First-principles data

H₂ dissociation (H₂* → 2 H*) on Ir(111) with 7.8 preadsorbed CH per nm², 1.03 nm² cell
functional: RPBE//rev-vdW-DF2
remark: not checked against measurements
reaction energy with each species adsorbed separately: -0.28 eV

MoO₂–acac bond cleavage in MoO₂(acac)*, leaving MoO₂* and acac*, on Mo(111), acac: acetylacetonate
functional: rev-vdW-DF2
remark: this method puts whole depositions too far uphill
reaction energy with each species adsorbed separately: -0.58 eV

reaction SiBr* → Br* + Si* on Si-terminated NbSi₂(101̄2)
functional: RPBE//rev-vdW-DF2
remark: not checked against measurements
reaction energy with each species adsorbed separately: -0.07 eV

formation of cyclo[C(C)CCC(CC)CHCH]* and H* from cyclo[C(CC)CCC(CH)CHCH]* on the Ru(101̄5) facet
functional: RPBE//rev-vdW-DF2
remark: not checked against measurements
reaction energy with each species adsorbed separately: 0.19 eV